Calculated properties

strontium aluminum niobate (space group I4/m, no. 87), ε_[110] = -2.4%, uniaxial by HSE => computed band gap Eg 4.58 eV
CuGaAl (space group I4mm, no. 107) by rVV10 => average volume per atom 15.3 Å³/atom
chalcopyrite lithium indium diselenide by GGA-PBEsol => average volume per atom 25.8 Å³/atom
Ta4Nb4MnFe (space group Cmmm, no. 65), ε_[010] = +1.6%, uniaxial by GGA-PBEsol => average volume per atom 16.1 Å³/atom
RbAlS2 (space group Ama2, no. 40) by WC => formation enthalpy -1.31 eV per atom
BaPdO3 (space group P6322, no. 182) by GGA-PBEsol => wavenumber of the lowest-lying optical phonon at the Brillouin zone centre (negative if imaginary) -52.29 cm⁻¹, ⟨ε∞⟩ 5.280, n∞ (orientational average) 2.298, birefringence n∥ − n⊥ relative to the optic axis 0.629
GaAlBP3 (space group Imm2, no. 44) by HSE => computed minimum direct band gap 1.643 eV
indium sulfide (space group R-3c, no. 167), ε_biax = -3% in the (11-20) plane, all other strains zero by MACE-MPA-0 (machine-learned potential) => E(ε) − E(0) 23.16 meV atom⁻¹, average in-plane normal stress (+ tensile, − compressive) -5.889 GPa
NbCu2Zn3 (space group P4/mmm, no. 123) by HSE12s => average volume per atom 14.1 Å³/atom
VSn2S3Se3 (space group R3), +2.4% biaxial strain in the (0001) plane, other dimensions held by PBEsol+DMFT => largest lasting magnetic moment of any d shell in the paramagnetic regime 0.355 μB, largest instantaneous d-shell magnetic moment 1.831 μB, quasiparticle mass enhancement 1.231
ZrZnCu4 (space group F-43m, no. 216), in the ZrAuCu4 lattice by GGA-PBEsol => wavenumber of the lowest-lying optical phonon at the Brillouin zone centre (negative if imaginary) 97.71 cm⁻¹
Ba4Mg2Sb3As (space group Cm) by LAK => computed minimum direct band gap 1.282 eV